Simulation summary

Mn1 Pt1 S3 Se1, atomically thin sheet by PBE+U (remark: doubtful: it includes the strain energy of another functional's geometry) -> energy of mixing from MnPtS4 and MnPtSe4 as such sheets 4.774 meV/atom
Mn1 Pt1 S2 Se2, atomically thin sheet by DFT-LDA (remark: doubtful: it includes the strain energy of another functional's geometry) -> energy of mixing from MnPtS4 and MnPtSe4 as such sheets 2.007 meV/atom